Calculated properties

an extra Sb atom in organosilicate glass (SiCOH) with two methyl groups to three Si (charge -1, Fermi level at mid-gap, mean over cells' lowest sites) was studied in r2SCAN (remark: not checked against measurements; the glass is a bond-switching model), where its E_sol (ref. bulk Sb) equals 3.64 eV and its solution energy relative to a free Sb atom equals 1.10 eV.
Within rev-vdW-DF2 on r2SCAN+rVV10 geometries, one NH3 molecule in BPSG (Si28B6P4O75 model, Si:B:P = 14:3:2) (at one cell's lowest site, centred 2.27 Å from the nearest atom of the undisturbed glass, closest contact N to B 1.67 Å) (remark: not checked against measurements; the glass is a bond-switching model) is found to have an incorporation energy E_inc (free-gas reference, negative means bound) of -0.93 eV.